{"compound": "θ-Al2O3", "system": "diffusion of aluminum-site gallium via aluminum vacancies, triply negative", "method": "CCSD(T) embedded in RPA+", "remark": "r2SCAN's value in the smaller cell, where this and the later corrections are taken, differs from the larger cell's by 0.20 eV; this method missed its lab check", "energy barrier to migration along [0 1 0] [eV]": 2.65}